Computed values

Within rVV10, a neutral P_i center in Zr5P2Se4 (C2/m) (33-atom simulation cell) is found to have a density of states within about 0.4 eV of the Fermi level of 0.382 states/eV per atom.
O substituting for N in Y4N3 (Pm-3m) (1 in 24) was studied in BLYP (remark: doubtful), where its density of states within about 0.4 eV of the Fermi level equals 0.351 states/eV per atom.
Mo3Co2PtAl2 (Pm) was studied in DFT-PBEsol, where its density of states within about 0.4 eV of the Fermi level equals 0.935 states/eV per atom.
Within hybrid DFT (HSE06), a neutral In_Cu center in IrCuIn4 (P4/mmm) (24-atom simulation cell) is found to have a density of states within about 0.4 eV of the Fermi level of 0.356 states/eV per atom.
SrCoGa5 (P4/mmm) was studied in DFT (r2SCAN), where its density of states within about 0.4 eV of the Fermi level equals 0.396 states/eV per atom.
Within DFT-PBEsol, a Ni_Cu center in η-Ti4Cu2O (substituted fraction x = 1/8) is found to have a density of states within about 0.4 eV of the Fermi level of 0.918 states/eV per atom, a spin polarisation near the Fermi level of -3.26 %, a net spin moment of the cell of 2.596 μB and a largest spin moment on one atom of 0.186 μB.
Within BEEF-vdW, a S_Cl center (site 1 of 3) in ordered RuCl2.5Br0.5 (Amm2) (substituted fraction x = 1/20) is found to have a density of states within about 0.4 eV of the Fermi level of 0.739 states/eV per atom.
Within optPBE-vdW, a neutral v_Se center (site 4 of 5) in PtSeTe (P3m1) (45-atom simulation cell) is found to have a density of states within about 0.4 eV of the Fermi level of 0.379 states/eV per atom.